Computed values

Compound  System  Method  Remark  Monolayer thickness d between the uppermost atoms of the uncoated substrate and of the molecules, neglecting H [Å]
bare WC(0001), ending in W  ordered monolayer of the amine C18H39N (R-NH2 → RNH2*, R = octadecyl), 5.47 molecules per nm², 2 per cell  rev-vdW-DF2  this kind of calculation missed its lab check  24.5